Simulation summary

- Pd2Si (P-62m): DFT-PBEsol density of states within about 0.4 eV of the Fermi level 0.212 states/eV per atom
- Ge3Si2C (P3m1): optB88-vdW density of states within about 0.4 eV of the Fermi level 0.118 states/eV per atom
- ordered Sn1.5Ge0.5C (P63mc): DFT (LDA) density of states within about 0.4 eV of the Fermi level 0.172 states/eV per atom
- L10 PtFe, neutral Pt vacancy, 32-atom supercell: DFT-PBEsol (remark: not the ground state) density of states within about 0.4 eV of the Fermi level 1.159 states/eV per atom, net spin moment of the cell 0.000 μB, largest spin moment on one atom 2.852 μB
- Ti4AlSi3 (I4/mmm), As dopant on a Si site (next to 4 Si and 8 Ti), 16.7% As substitution: DFT-PBE density of states within about 0.4 eV of the Fermi level 0.642 states/eV per atom
- MgZnHf4N6I2 (I4/mmm): DFT-PBEsol (remark: doubtful) density of states within about 0.4 eV of the Fermi level 0.205 states/eV per atom
- CoAgCu2 (Pmm2), neutral Co-on-Cu antisite (site 1 of 2), 32-atom cell: DFT-PBEsol density of states within about 0.4 eV of the Fermi level 0.866 states/eV per atom, spin polarisation near the Fermi level -62.17 %, net spin moment of the cell 14.34 μB, largest spin moment on one atom 1.694 μB
- Hf2ZrVN4 (Cmmm): DFT-PBEsol density of states within about 0.4 eV of the Fermi level 0.403 states/eV per atom, spin polarisation near the Fermi level 8.11 %, largest spin moment on one atom 0.885 μB, energy of mixing from Hf3VN4 and Zr3VN4 in the Cmmm structure -7.070 meV/atom
- Sn3PtS3Se3Te2 (Pm): DFT-PBEsol density of states within about 0.4 eV of the Fermi level 0.198 states/eV per atom
- B2 ScAl: DFT-r2SCAN density of states within about 0.4 eV of the Fermi level 0.447 states/eV per atom
- IrPt3Si4 (Pm), neutral Ir vacancy, 32-atom supercell: DFT-r2SCAN density of states within about 0.4 eV of the Fermi level 0.193 states/eV per atom
- SrAg4Sb2 (R-3m), Bi substituting for Sb, 1 in 8: DFT-PBEsol density of states within about 0.4 eV of the Fermi level 0.179 states/eV per atom